OH-terminated amorphous InGaZnO4 (6.9 OH nm⁻²), loss peak (mostly the O-H stretch of OH bonded to Ga and In) in the infrared difference spectrum (after less before, reacting groups only, field normal to the surface, 20 cm-1 line width) of the step O-H* + WF6 → O-WF5* + HF, supercell cross-section 1.2 nm²
functional: r2SCAN+rVV10
remark: not checked against measurements; one small patch, and a learned potential made the glass; the product may have lower forms
lost infrared intensity, normalised to one cell and quoted for a single line of matching height: 23 km/mol

bare Ir(111), loss peak (mostly the rock of CH3 bonded to N) in the infrared difference spectrum (after less before, reacting groups only, field normal to the surface, 20 cm-1 line width) of the step NMe2* + H* → HNMe2 (earlier: HNMe2 dissociates at a bond to H), 1.0 nm² cell
functional: r2SCAN+rVV10
remark: not checked against measurements; the product may have lower forms
lost infrared intensity, normalised to one cell and quoted for a single line of matching height: 1.4 km/mol

low-cristobalite SiO2(101) (single-silanol coverage: 4.9 nm⁻²), loss peak (mostly the O-H stretch of weakly hydrogen-bonded OH bonded to Si) in the infrared difference spectrum (after less before, reacting groups only, field normal to the surface, 20 cm-1 line width) of the step O-Hf(C5H5)(NMe2)(OH)* + H2O → O-Hf(C5H5)(OH)2* + HNMe2 (earlier: HfCp(NMe2)3 binds at O-H and loses NMe2 as HNMe2, then H2O replaces the grafted group's NMe2 with OH, releasing HNMe2), supercell cross-section 1.6 nm²
functional: r2SCAN+rVV10
remark: not checked against measurements; the product may have lower forms
lost infrared intensity, normalised to one cell and quoted for a single line of matching height: 61 km/mol

β-Si3N4(0001) with 6.0 NH2 and 6.0 NH per nm², loss peak (mostly the bend of NH bonded to two Si) in the infrared difference spectrum (after less before, reacting groups only, field normal to the surface, 20 cm-1 line width) of the step N-H* + HfCl4 → N-HfCl3* + HCl, 1.5 nm² cell
functional: r2SCAN+rVV10
remark: not checked against measurements; the product may have lower forms
lost infrared intensity, normalised to one cell and quoted for a single line of matching height: 31 km/mol